| Crystal | Symmetry | Method | Electron effective mass [m_e] |
|---|---|---|---|
| Al2MgS3Se | Cm | DFT-LDA | 0.43 |